Simulation summary

Task: estimate the r²SCAN+rVV10 result for the reaction O-ZnCl* + H2O → O-Zn(OH)* + HCl (co-reactant's ligand exchange; following O-H* + ZnCl2 → O-ZnCl* + HCl; the grafted Zn is bonded to one O and one OH of the surface) on hydroxylated wurtzite ZnO(0001), with 5.6 bridging OH per nm² (1.08 nm² cell) (remark: this method missed its lab check on barriers; a higher saddle may lie on the way; a lower path may exist; other bonds change too; the barrier may be largely the molecule's release from another site; the polar slab has an unscreened field; the products lie above the transition state; the reference surface relaxed to a lower form; the saddle covers only part of the step; the surface rearranged as it relaxed).
Answer: activation energy Ea measured from the adsorbed state 0.98 eV, ΔETS (vs. separated reactants) -0.57 eV and overall activation energy (maximum energy increase from any state to any later state, including desorption) 2.50 eV

Task: estimate the DFT-r2SCAN result for InAlP2(P-4m2):Se_P 3.12%, 6.8×10²⁰ cm⁻³ (ordered alloy, periodic array of neutral dopants, at the undoped r2SCAN lattice) (remark: the same calculation in HSE06 missed its lab check).
Answer: SOC-induced change in the optical effective mass (undoped host, rigid-band approximation, same electron concentration) 1 %